At the r²SCAN level, an O interstitial near the Al2O3/Al0.25Ga0.75N(0001) interface (0.5 Å into the Al0.25Ga0.75N from interface 1, the Ga face, (0001), of Al0.25Ga0.75N against Al2O3, bonded to 1 Al + 3 Ga at charge +2, bonded to 1 Al + 2 Ga at charge -2) (remark: one site in one model; includes a wider rearrangement of the stack; the defect moves or rebonds away from this site; its depth differs with its charge; the same calculation in HSE06 missed its lab check) shows an effective electron correlation energy, U_eff, of the defect in charge state 0 of 1.74 eV and an effective electron correlation energy, U_eff, of the defect in charge state -1 of -0.03 eV.
At the r2SCAN+rVV10 level, the reaction Ga(C2H5)3(g) + H* → Ga(C2H5)2* + C2H6(g) (exchange with a surface group; the molecule's C atom bonds to the surface group's H atom, and the rest of the molecule stays on the surface) at a surface N atom on H-covered InN(000-1) surface (3/4 ML H, 1.30 nm² supercell) shows a Bader charge on the reacting N atom in the transition state of -1.48 e, a Bader charge on the reacting H atom in the transition state of 0.34 e, a Bader charge on the reacting Ga atom in the transition state of 1.38 e and a Bader charge on the reacting C atom in the transition state of -0.33 e.
According to rev-vdW-DF2 with HSE06 band edges, a Ge-on-Cd substitution (Ge(Cd)) in CdTe (chemical potentials referenced to the elemental phases) (remark: not checked against measurements) has a formation energy ΔEf with the Fermi level at the center of the bandgap of 1.35 eV and a stable charge state q at midgap EF of 0.00 e.
At the r2SCAN+rVV10 level, the reaction B-N + HCl → B-Cl + H-N of one molecule with one B-N bond in threefold-coordinated (sp²) amorphous BN (bond selected as typical, B–N distance 1.47 Å, first shell of 3 N for the attacked B and 3 B for the leaving N, B–N–B angles involving the bond 110°, 122°) (remark: the glass is a bond-switching model; the molecule splits at another bond first) shows a zero-point energy correction to the reaction energy (relative to the free gas and the empty glass) of 0.13 eV.
At the HSE06 ΔSCF on r2SCAN+rVV10 geometries level, a C atom (in C5HCuF6O2; bonded to H and 2 C) of the adsorbed product of the step O-H* + Cu(hfac)2 → O-Cu(hfac)* + Hhfac on (101) surface of α-cristobalite SiO2 with a single-silanol density of 4.9 nm⁻² (coverage 0.61 × 10¹⁴ cm⁻²) (remark: its lab check passed, but had no case like this; the product may have lower forms) shows a C 1s core-level binding energy (CLBE, from the surface's pre-adsorption vacuum level, aligned to one measured peak) of 291.26 eV.
At the r2SCAN ΔSCF on r2SCAN+rVV10 geometries level, a C atom (bonded to H, O and 2 C; one of 4 alike) of intact adsorbed Ti(OiPr)4 on hydroxylated (-111) surface of monoclinic HfO2 with 2.3 terminal and 2.3 bridging OH groups per nm² (coverage 0.57 × 10¹⁴ cm⁻²) (remark: its lab check passed, but had no case like this) shows a C 1s core-level binding energy (CLBE, from the surface's pre-adsorption vacuum level, aligned to one measured peak) of 291.20 eV.
At the r2SCAN molecular dynamics level, one impact of a neutral 25 eV Ar atom on OH/NH-terminated β-Si3N4(0001) (6.0 and 6.0 nm⁻², respectively) (normal incidence, aimed 0.1 Å from the highest Si atom, on a line passing 0.96 Å from O 1.2 Å above the top and 1.84 Å from H 1.1 Å above the top, slab at 0 K, depth measured below the host's highest atom, negative above it) (remark: one trajectory, not a mean) shows a projectile depth d(t = 1.2 fs) of -4.36 Å, a projectile depth d(t = 7.1 fs) of -3.71 Å, a projectile depth d(t = 13 fs) of -3.07 Å, a projectile depth d(t = 19.1 fs) of -2.46 Å, a projectile depth d(t = 20.3 fs) of -2.34 Å and a projectile depth d(t = 27.1 fs) of -1.82 Å.
At the LAK on r2SCAN geometries level, an O atom (neighbours In at 2.10 Å (which has 5 O), In at 2.13 Å (6 O), In at 2.25 Å (6 O), In at 2.42 Å (5 O); 3.06 Å from the defect) at an O vacancy with one H 3.6 Å away (charge 0; as H on metal; the missing O was bonded to 4 In; the metals nearest to the vacant site are In at 2.0 Å, In at 2.2 Å, In at 2.4 Å, In at 2.5 Å and In at 3.5 Å) in amorphous indium zinc oxide with an atomic In:Zn ratio of 5:1 (remark: not checked against measurements; a learned potential made the glass; it may ionize in a larger cell; this form is never the stable one in HSE06) shows a Fermi contact coupling A_iso of ¹⁷O of -44.7 MHz, a principal value of A(¹⁷O) with the smallest magnitude of -37.5 MHz, an intermediate-magnitude ¹⁷O A-tensor principal component of -37.7 MHz and a principal value of A(¹⁷O) with the largest magnitude of -58.9 MHz.